Simulation summary

Aurivillius-phase SrBi2Ta2O9 (Cmc21), interstitial Ar
functional: DD-RSH-CAM
remark: the guest may have taken a host atom's site
nearest-neighbour Ar–O distance, charge state +2: 2.71 Å